First-principles data

A neutral interstitial hydrogen atom in chromium sesquioxide (space group R-3c, rhombohedral) (supercell size: 40 atoms) was studied in DFT (PBEsol), where its total spin magnetic moment of the cell equals 1 μB and its max. atomic spin moment ms equals 2.418 μB.
Within vdW-DF-cx, a neutral hydrogen vacancy (site 2 of 2) in H2CdGeO4 (space group Pm, monoclinic) (supercell size: 32 atoms) is found to have a total spin magnetic moment of the cell of 0.972 μB and a max. atomic spin moment ms of 0.279 μB.